Simulation summary

Compound, Case, Functional, Remark, Result
α-cristobalite SiO2 cut along the (101) plane and hydroxylated to 4.9 Q³ Si–OH groups per nm², "etch step (*O)3Hf(OH) + HF(g) + H2O(g) → (*O)3HfF + H2O(g) + H2O(g) (HF replacing OH, with H2O as the proton's relay; Hf in place of the reacting Si atom), 1.63 nm² surface cell", rev-vdW-DF2//r2SCAN+rVV10, "not checked against measurements; a lower adsorbed state, with the proton already passed, may exist", ΔE_ads of the co-adsorbed reactant pair (negative if favorable) -1.57 eV
(0001) surface of β-Si3N4 terminated by NH2 (6.0 nm⁻²) and NH (6.0 nm⁻²), "etch step (*N)2(*NH)GeF + HF(g) + H2O(g) → (*N)2GeF2···*NH2 + H2O(g) (HF adding across the Ge-N back bond (to *NH), with H2O as the proton's relay; Ge in place of the reacting Si atom), 1.50 nm² surface cell", HSE06-D3(BJ)//r2SCAN+rVV10, not checked against measurements, ΔE_ads of the co-adsorbed reactant pair (negative if favorable) -1.17 eV; overall reaction energy (isolated reactants to isolated products) 0.04 eV; reaction energy from separated reactants to adsorbed products -0.58 eV; desorption energy E_des of the volatile product 0.62 eV
Si(111) surface with each topmost Si atom bonded to one H atom, "etch step (*Si)GeH3 + HF(g) + H2O(g) → *SiH + GeH3F(g) + H2O(g) (HF breaking the last Ge-Si back bond, with H2O as the proton's relay), 1.15 nm² surface cell", HSE06-D3(BJ)//r2SCAN+rVV10, not checked against measurements, ΔE_ads of the co-adsorbed reactant pair (negative if favorable) -0.68 eV; overall reaction energy (isolated reactants to isolated products) 0.21 eV; reaction energy from separated reactants to adsorbed products -0.33 eV; desorption energy E_des of both gas-phase products 0.54 eV
"Si0.5Ge0.5(100)-(2×1), with one H on each dimer atom", "etch step (*Ge)2Si(OH)2 + H2O(g) + H2O(g) → (*Ge)Si(OH)3 + *GeH + H2O(g) (H2O breaking the Si-Ge back bond, with a second H2O as the proton's relay; once the site has reacted with 1 H2O), at the Si that starts bonded to O at 1.64, O at 1.65, Ge at 2.38 and Ge at 2.39 Å, whose 2.38 Å bond breaks, 1.22 nm² cell", HSE06-D3(BJ)//r2SCAN+rVV10, not checked against measurements; one random arrangement of the alloy, ΔE_ads of the co-adsorbed reactant pair (negative if favorable) -1.03 eV; overall reaction energy (isolated reactants to isolated products) -0.61 eV; reaction energy from separated reactants to adsorbed products -0.87 eV; desorption energy E_des of the volatile product 0.26 eV
amorphous InGaZnO4 surface bearing 6.9 OH per square nanometre, "etch step *In + *OH + HF(g) + NH3(g) → *In-F + H2O(g) + NH3(g) (HF turning OH into H2O, with NH3 as the proton's relay, with its F going to In), 1.16 nm² surface cell", RPBE//r2SCAN+rVV10, "not checked against measurements; one patch of a glass that a learned potential made; the surface is metastable, as it has a lower form", "pre-reaction coadsorption energy of both molecules, negative when bound -0.90 eV; overall reaction energy at the most favorable site found, separated reactants to separated products -0.70 eV; reaction energy from the separated reactants to the adsorbed products, before desorption -0.84 eV"
"GaN(0001), with three Cl for every four top Ga atoms", "etch step *GaCl + *N + HF(g) + HF(g) → *GaCl-F + *N-H + HF(g) (HF splitting its H-F bond over GaCl and N, with a second HF as the proton's relay), 1.05 nm² cell, N site starting with 1.93, 1.94, 1.95 and 1.98 Å bonds to Ga", r2SCAN+rVV10, not checked against measurements; other bonds change too; the polar slab has an unscreened field, "pre-reaction coadsorption energy of both molecules, negative when bound -1.20 eV; overall reaction energy at the most favorable site found, separated reactants to separated products 0.31 eV"
"surface-chlorinated α-Al2O3(0001) with terminal Cl and bridging OH coverages of 5.1 and 5.1 nm⁻², respectively", "etch step *AlCl + *OH + HF(g) + HF(g) → *AlCl-F + HF(g) + H2O(g) (HF turning OH into H2O, with a second HF as the proton's relay), 1.37 nm² surface cell", RPBE//r2SCAN+rVV10, not checked against measurements, ΔE_ads of the co-adsorbed reactant pair (negative if favorable) -0.07 eV; overall reaction energy (isolated reactants to isolated products) -0.34 eV
4H-SiC(0001) surface with each topmost Si atom capped by one OH, "etch step (*C)3Si(OH) + HF(g) + H2O(g) → (*C)3SiF + H2O(g) + H2O(g) (HF replacing OH, with H2O as the proton's relay), 0.98 nm² surface cell", RPBE//r2SCAN+rVV10, not checked against measurements; on the hexagonally stacked one of this polytype's two terraces, ΔE_ads of the co-adsorbed reactant pair (negative if favorable) -0.38 eV; overall reaction energy (isolated reactants to isolated products) -0.29 eV; reaction energy from separated reactants to adsorbed products -0.64 eV; desorption energy E_des of both gas-phase products 0.35 eV